## rhombohedral MgAsO₃ (space group R-3)
LDA results
ε∞ (isotropic average): 5.280
orientationally averaged refractive index in the long-wavelength limit: 2.298
optical anisotropy Δn (ne − no): -0.069

## orthorhombic Pb₂Sb₂O₄BrCl (space group Amm2)
r2SCAN results
ε∞ (isotropic average): 5.364
orientationally averaged refractive index in the long-wavelength limit: 2.316

## Ag3NbS4 (space group I-43m)
PBEsol results
remark: doubtful
ε∞ (isotropic average): 13.69
orientationally averaged refractive index in the long-wavelength limit: 3.699

## YTlSe2 (space group R-3m)
r2SCAN results
ε∞ (isotropic average): 7.221
orientationally averaged refractive index in the long-wavelength limit: 2.687